Calculated properties

YPt2ZnAl (space group No. 119)
functional: DFT (r2SCAN)
CIELAB lightness L*: 82
CIELAB a*: 4
b* value: 22
colour coordinate C* (CIELAB): 22

LaAgZn3 (space group Cmcm)
functional: DFT (r2SCAN)
CIELAB lightness L*: 82
CIELAB a*: -4
b* value: 5
colour coordinate C* (CIELAB): 6

Lu3HgN (space group Pm-3m)
functional: DFT (r2SCAN)
CIELAB lightness L*: 76
CIELAB a*: 1
b* value: -2
colour coordinate C* (CIELAB): 3

HoSe2 (space group No. 129)
functional: DFT (r2SCAN)
CIELAB lightness L*: 63
CIELAB a*: 16
b* value: 24
colour coordinate C* (CIELAB): 29

YRhGe2 (space group No. 71)
functional: DFT (r2SCAN)
CIELAB lightness L*: 74
CIELAB a*: -1
b* value: 0.00
colour coordinate C* (CIELAB): 1

Sc2TiZnO (space group P4/mmm)
functional: DFT (r2SCAN)
CIELAB lightness L*: 78
CIELAB a*: 2
b* value: 4
colour coordinate C* (CIELAB): 4

Pd7P3 (space group No. 148)
functional: DFT (r2SCAN)
CIELAB lightness L*: 76
CIELAB a*: 1
b* value: 9
colour coordinate C* (CIELAB): 9

InNbS2 (space group No. 187)
functional: DFT (r2SCAN)
CIELAB lightness L*: 68
CIELAB a*: 3
b* value: -4
colour coordinate C* (CIELAB): 5

ScHfNi (space group Pnma)
functional: DFT (r2SCAN)
CIELAB lightness L*: 73
CIELAB a*: 2
b* value: 2
colour coordinate C* (CIELAB): 3

Pd2CuAgAu4 (space group No. 123)
functional: DFT (r2SCAN)
CIELAB lightness L*: 79
CIELAB a*: 1
b* value: 5
colour coordinate C* (CIELAB): 6

Sr4Mg3Ag (space group No. 123)
functional: DFT (r2SCAN)
CIELAB lightness L*: 78
CIELAB a*: -6
b* value: -6
colour coordinate C* (CIELAB): 8

SrRhAgAs (space group P4/nmm)
functional: DFT (r2SCAN)
CIELAB lightness L*: 74
CIELAB a*: -2
b* value: 7
colour coordinate C* (CIELAB): 7

NiAu2Zn4 (space group I4/mmm)
functional: DFT (r2SCAN)
CIELAB lightness L*: 84
CIELAB a*: 1
b* value: 6
colour coordinate C* (CIELAB): 6

CaRu2Sb2 (space group No. 139)
functional: DFT (r2SCAN)
CIELAB lightness L*: 73
CIELAB a*: -1
b* value: 8
colour coordinate C* (CIELAB): 8

InAsTe3 (space group P21/m)
functional: r2SCAN+rVV10
CIELAB lightness L*: 79
CIELAB a*: 0.00
b* value: -3
colour coordinate C* (CIELAB): 3

LaIr5P2 (space group Immm)
functional: DFT (r2SCAN)
CIELAB lightness L*: 79
CIELAB a*: 1
b* value: 6
colour coordinate C* (CIELAB): 6